Calculated properties

| Formula | Case | Functional | Remark | Result |
|---|---|---|---|---|
| unsupported (011) thin film of polar orthorhombic HfO2 (space group Pmn21) with a thickness of 5 metal-atom layers | indexed on a 3.4 × 5.1 × 3.8 Å cell, at +1.5% biaxial strain, bare | r²SCAN+rVV10 | not checked against measurements | E_bulk(parent crystal, same strain) − E_bulk(monoclinic P21/c, unstrained) 125.2 meV per cation; vacuum level of the positively polarized surface relative to the negatively polarized surface 0.00 eV |
| unsupported (101) nanosheet comprising 5 cationic layers of t-ZrO2 (P42/nmc) | indexed on a 3.6 × 3.6 × 5.2 Å cell, at +3% biaxial strain, bare | PBEsol on r²SCAN+rVV10 geometries | not checked against measurements | E_bulk(parent crystal, same strain) − E_bulk(monoclinic P21/c, unstrained) 124.1 meV per cation |
| unsupported 5-cation-layer (111) slab cleaved from ferroelectric o-Hf0.5Zr0.5O2 (Pca21) | polar axis c, Hf and Zr in alternate planes, at +3% biaxial strain, bare | PBEsol on r²SCAN+rVV10 geometries | not checked against measurements | E_bulk(parent crystal, same strain) − E_bulk(monoclinic P21/c, unstrained) 118.1 meV per cation; vacuum level of the positively polarized surface relative to the negatively polarized surface -0.47 eV |